Computed values

Crystal  Case  Method  Theoretical bandgap energy [eV]
SnMgSSe  2D form, +1.5% equibiaxial in-plane strain  r2SCAN  1.75